LaFeSn [C2/m], no spin / r2SCAN / volume per atom: 24 Å^3/atom
LiAsO<sub>2</sub> [#15] / r2SCAN / volume per atom: 13 Å^3/atom
Fe<sub>2</sub>NbVO<sub>6</sub> [#146] / r2SCAN / volume per atom: 11 Å^3/atom
Na<sub>2</sub>ZnTiO<sub>4</sub> [#4] / r2SCAN / volume per atom: 14 Å^3/atom